Simulation summary

| compound | space group | case | method | remark | result |
|---|---|---|---|---|---|
| Co2Al2Ge (cobalt aluminum germanide) | #164 | neutral Co_i center, 30-atom cell | mBEEF | - | electronic density of states near the Fermi level (within about 0.4 eV) 0.482 states/eV per atom |
| trimanganese dinitride (0001) | #167 | 9.1 Å film | r²SCAN | - | total magnetic moment per atom 1.7 μ_B/atom |
| Mg3PdZn intermetallic | #12 | - | HSE06 | - | computed band gap Eg 0.0 eV |
| ordered Hf0.5Zr0.5Zn2 | #71 | - | PET-OMAD-S (machine-learned potential) | - | bulk elastic modulus 106 GPa |
| Nb6WAl | Pm-3 | neutral W vacancy, 32-atom cell | r²SCAN | - | average outward displacement of the defect's nearest neighbors 0.016 Å; displacement d_max of the most displaced host atom 0.025 Å |
| Ba5La3S8 (barium lanthanum sulfide) | #166 | Cl_S center (next to 4 Ba and 2 La), 1 in 16 | HSE06 | - | electronic density of states near the Fermi level (within about 0.4 eV) 0.315 states/eV per atom |
| Ca2LaN2 | R-3m | neutral La-on-Ca antisite, 35-atom cell, from the pure elements | PET-OMat-S (machine-learned potential) | doubtful: it includes the strain energy of another functional's geometry | energy of formation -0.7 eV |
| Hf5NbFe4 | P4/mmm | - | HSE06 | doubtful: it includes the strain energy of another functional's geometry | heat of formation 0.1 eV atom⁻¹ |
| IrPt7 intermetallic | #225 | neutral V_Pt center (next to 12 Pt), 32-atom cell, Pt-rich | HSE06 | doubtful: it includes the strain energy of another functional's geometry | energy of formation 0.4 eV |
| BeHgZn2S4 | R3m | - | PBEsol | doubtful | mean electronic dielectric constant ε∞ 6.838; long-wavelength refractive index n∞ averaged over polarisation directions 2.615 |
| CaCu2P2 (calcium copper phosphide) | #129 | - | MACE-MPA-0 (machine-learned potential) | without LO-TO splitting | highest Γ-point phonon frequency 308 cm^-1 |
| 6H-BaFeO3 | #194 | Ir_Fe center (site 1 of 2), 1 in 6 | PBEsol | - | electronic density of states near the Fermi level (within about 0.4 eV) 0.399 states/eV per atom; near-EF spin polarization -57.12 %; M_tot per cell 15 μ_B; maximum atom-resolved spin moment 3.362 μ_B |
| TiPd4Au3 intermetallic | #139 | neutral H_i center, 32-atom cell, from the pure elements | HSE06 | doubtful: it includes the strain energy of another functional's geometry | energy of formation 0.2 eV |
| ordered GaTe0.5Se0.5 | - | neutral Ga_Te center in a sheet, 32-atom cell | PBEsol | doubtful | vacuum work function 4.8 eV |
| Cu2NiAu3Ag3In6 | R3 | - | BLYP | doubtful: it includes the strain energy of another functional's geometry | ΔE_mix vs. P3m1 NiAuAgIn2 and P3m1 CuAuAgIn2 -5.502 meV/atom |
| Ba2CuZnO4 (barium copper zinc oxide) | #123 | - | PBEsol+DMFT | - | maximum PM-phase persistent d-shell moment 0.466 μ_B; instantaneous d-shell moment (maximum over sites) 0.855 μ_B |